Calculated properties

Calculations on the aqueous equilibrium [In(CH2N5)(CH3N5)(OH)(H2O)3]⁺ ⇌ [In(CH2N5)2(OH)(H2O)3] + H⁺ (ligand, in any protonation state: 5-aminotetrazolate) with ωB97M-V/SMD//B3LYP-D4 with no outer waters and a literature proton hydration energy (remark: this method missed its lab check; the method's mean absolute error on like measurements is 4.1 log units) yield a pKa at 25 °C of 3.4 and a standard Gibbs energy of reaction at 25 °C of 19.3 kJ/mol. Calculations on the aqueous equilibrium [WO2(C2H3O2)(OH)(H2O)2] ⇌ [WO2(C2H3O2)(OH)2(H2O)]⁻ + H⁺ (ligand, in any protonation state: acetate) with ωB97M-V/C-PCM//B3LYP-D4 with no outer waters and a literature proton hydration energy (remark: the same calculation in ωB97M-V/SMD missed its lab check) yield a pKa at 25 °C of -1.8. Calculations on [Sc(C₂H₇O₇P₂)(H₂O)₆]²⁺ = [Sc(C₂H₆O₇P₂)(H₂O)₅]⁺ + H₂O + H⁺ (aqueous) (ligand, in any protonation state: 1-hydroxyethane-1,1-diphosphonate) with ωB97M-V/SMD//B3LYP-D4 with no outer waters and a literature proton hydration energy (remark: this method missed its lab check; the method's mean absolute error on like measurements is 4.1 log units) yield a pKa at 25 °C of -6.7 and a standard Gibbs energy of reaction at 25 °C of -38.4 kJ/mol. With r2SCAN-D4/SMD//B3LYP-D4 with no outer waters and a literature proton hydration energy, we obtain for the aqueous equilibrium [Au(C2H9N2)(OH)]⁺ ⇌ [Au(C2H8N2)(OH)] + H⁺ (ligand, in any protonation state: ethylenediamine) (remark: the same calculation in ωB97M-V/SMD missed its lab check; the method's mean absolute error on like measurements is 4.0 log units) a pKa at 25 °C of 8.1. Calculations on the solution equilibrium [GeCl(H₂O)₂]^+ + H₂O <=> [GeCl(OH)(H₂O)₂] + H^+ (water as solvent) with ωB97M-V/C-PCM//B3LYP-D4 with no outer waters and a literature proton hydration energy (remark: the same calculation in ωB97M-V/SMD missed its lab check) yield a pKa at 25 °C of -9.2. With r2SCAN-D4/SMD//B3LYP-D4 with 12 explicit outer waters, we obtain for the acid dissociation [TeCl(OH)₃(H₂O)₂] ⇌ [TeOCl(OH)₂(H₂O)]⁻ + H₂O + H⁺ in aqueous solution (remark: the same calculation in ωB97M-V/SMD missed its lab check; the method's mean absolute error on like measurements is 2.6 log units) a pKa at 25 °C of 3.6. Calculations on the aqueous-phase deprotonation step [Sn(C₆H₄O₂)(OH)₂(H₂O)₂] → [Sn(C₆H₄O₂)(OH)₃(H₂O)]⁻ + H⁺ (ligand, in any protonation state: catecholate) with ωB97M-V/SMD//B3LYP-D4 with 12 explicit outer waters (remark: this method missed its lab check; the method's mean absolute error on like measurements is 1.6 log units) yield a pKa at 25 °C of 4.2 and a standard Gibbs energy of reaction at 25 °C of 23.9 kJ/mol. Calculations on [La(C₂H₇O₇P₂)(H₂O)₇]²⁺ = [La(C₂H₆O₇P₂)(H₂O)₆]⁺ + H₂O + H⁺ (aqueous) (ligand, in any protonation state: 1-hydroxyethane-1,1-diphosphonate) with ωB97M-V/SMD//B3LYP-D4 with no outer waters and a literature proton hydration energy (remark: this method missed its lab check; the method's mean absolute error on like measurements is 4.1 log units) yield a pKa at 25 °C of -2.2 and a standard Gibbs energy of reaction at 25 °C of -12.8 kJ/mol. With DLPNO-CCSD(T)/CBS//B3LYP-D4 plus ωB97M-V/SMD solvation with no outer waters and a literature proton hydration energy, we obtain for the aqueous equilibrium [As(C2H4NO2)(OH)5]⁻ ⇌ [AsO3(C2H4NO2)]²⁻ + 2 H2O + H⁺ (ligand, in any protonation state: glycinate) (remark: the same calculation in ωB97M-V/SMD missed its lab check; the method's mean absolute error on like measurements is 4.4 log units) a pKa at 25 °C of 3.1. Calculations on the aqueous equilibrium [Mn(C5H7O2)(H2O)4]⁺ ⇌ [Mn(C5H7O2)(OH)(H2O)2] + H2O + H⁺ (ligand, in any protonation state: acetylacetonate) with r2SCAN-D4/SMD//B3LYP-D4 with no outer waters and a literature proton hydration energy (remark: the same calculation in ωB97M-V/SMD missed its lab check; the method's mean absolute error on like measurements is 4.0 log units) yield a pKa at 25 °C of 12.0. With ωB97M-V/SMD//B3LYP-D4 with 12 explicit outer waters, we obtain for [Au(C₃H₃O₄)(OH)(H₂O)₂]⁺ = [Au(C₃H₂O₄)(OH)(H₂O)] + H₂O + H⁺ (aqueous) (ligand, in any protonation state: malonate) (remark: this method missed its lab check; the method's mean absolute error on like measurements is 1.6 log units) a pKa at 25 °C of 1.2 and a standard Gibbs energy of reaction at 25 °C of 6.6 kJ/mol. Calculations on the acid dissociation [Fe(C₂HO₄)(H₂O)₄]⁺ ⇌ [Fe(C₂O₄)(H₂O)₄] + H⁺ in water (ligand, in any protonation state: oxalate) with PBE0-D3(BJ)/SMD//B3LYP-D4 with 12 explicit outer waters (remark: the same calculation in ωB97M-V/SMD missed its lab check; the method's mean absolute error on like measurements is 2.2 log units) yield a pKa at 25 °C of -0.5. With ωB97M-V/SMD//B3LYP-D4 with 12 explicit outer waters plus a DLPNO-CCSD(T) correction found without them, we obtain for the acid dissociation [Bi(C₆H₄O₂)(H₂O)₃]⁺ ⇌ [Bi(C₆H₄O₂)(OH)(H₂O)₂] + H⁺ in water (ligand, in any protonation state: catecholate) (remark: the same calculation in ωB97M-V/SMD missed its lab check; the method's mean absolute error on like measurements is 1.9 log units) a pKa at 25 °C of 3.3. With r2SCAN-D4/SMD//B3LYP-D4 with 12 explicit outer waters, we obtain for the reaction [Cr(NO₃)(H₂O)₅]²⁺ ⇌ [Cr(NO₃)(OH)(H₂O)₄]⁺ + H⁺ in aqueous solution (ligand, in any protonation state: nitrate) (remark: the same calculation in ωB97M-V/SMD missed its lab check; the method's mean absolute error on like measurements is 2.6 log units) a pKa at 25 °C of -1.1. With PBE0-D3(BJ)/SMD//B3LYP-D4 with no outer waters and a literature proton hydration energy, we obtain for the dissociation equilibrium [Zr(H₃SiO₄)(OH)(H₂O)₆]²⁺ ⇄ H⁺ + [Zr(H₃SiO₄)(OH)₂(H₂O)₃]⁺ + 2 H₂O in aqueous medium (ligand, in any protonation state: silicate) (remark: the same calculation in ωB97M-V/SMD missed its lab check; the method's mean absolute error on like measurements is 4.1 log units) a pKa at 25 °C of -5.9. With ωB97M-V/SMD//B3LYP-D4 with no outer waters and a literature proton hydration energy, we obtain for [Cr(C₆H₆O₇)(H₂O)₄]⁺ = [Cr(C₆H₅O₇)(H₂O)₃] + H₂O + H⁺ (aqueous) (ligand, in any protonation state: citrate) (remark: this method missed its lab check; the method's mean absolute error on like measurements is 4.1 log units) a pKa at 25 °C of -6.0 and a standard Gibbs energy of reaction at 25 °C of -34.2 kJ/mol. With r2SCAN-D4/SMD//B3LYP-D4 with 12 explicit outer waters, we obtain for the acid dissociation [Sn(C₅H₇O₂)(H₂O)₂]⁺ ⇌ [Sn(C₅H₇O₂)(OH)(H₂O)] + H⁺ in water (ligand, in any protonation state: acetylacetonate) (remark: the same calculation in ωB97M-V/SMD missed its lab check; the method's mean absolute error on like measurements is 2.6 log units) a pKa at 25 °C of 0.1. Calculations on the acid dissociation [Hg(C₂O₄)(H₂O)₃] ⇌ [Hg(C₂O₄)(OH)(H₂O)]⁻ + H₂O + H⁺ in aqueous solution (ligand, in any protonation state: oxalate) with ωB97M-V/SMD//B3LYP-D4 with no outer waters and a literature proton hydration energy (remark: this method missed its lab check; the method's mean absolute error on like measurements is 4.1 log units) yield a pKa at 25 °C of 0.2 and a standard Gibbs energy of reaction at 25 °C of 1.3 kJ/mol. Calculations on [Pb(C₂H₃O₂)(H₂O)₃]⁺ = [Pb(C₂H₃O₂)(OH)(H₂O)] + H₂O + H⁺ (aqueous) (ligand, in any protonation state: acetate) with ωB97M-V/C-PCM//B3LYP-D4 with no outer waters and a literature proton hydration energy (remark: the same calculation in ωB97M-V/SMD missed its lab check) yield a pKa at 25 °C of 4.9. With ωB97M-V/C-PCM//B3LYP-D4 with no outer waters and a literature proton hydration energy, we obtain for the aqueous equilibrium [Cd(C5H7O2)(H2O)5]⁺ ⇌ [Cd(C5H7O2)(OH)(H2O)2] + 2 H2O + H⁺ (ligand, in any protonation state: acetylacetonate) (remark: the same calculation in ωB97M-V/SMD missed its lab check) a pKa at 25 °C of 7.8. Calculations on the aqueous equilibrium [Y(C2H6O7P2)(H2O)7]⁺ ⇌ [Y(C2H5O7P2)(H2O)6] + H2O + H⁺ (ligand, in any protonation state: 1-hydroxyethane-1,1-diphosphonate) with ωB97M-V/SMD//B3LYP-D4 with no outer waters and a literature proton hydration energy (remark: this method missed its lab check; the method's mean absolute error on like measurements is 4.1 log units) yield a pKa at 25 °C of 2.6 and a standard Gibbs energy of reaction at 25 °C of 14.6 kJ/mol. With r2SCAN-D4/SMD//B3LYP-D4 with no outer waters and a literature proton hydration energy, we obtain for [Pd(C₃H₃O₄)(H₂O)₃]⁺ = [Pd(C₃H₂O₄)(H₂O)₂] + H₂O + H⁺ (aqueous) (ligand, in any protonation state: malonate) (remark: the same calculation in ωB97M-V/SMD missed its lab check; the method's mean absolute error on like measurements is 4.0 log units) a pKa at 25 °C of -4.0.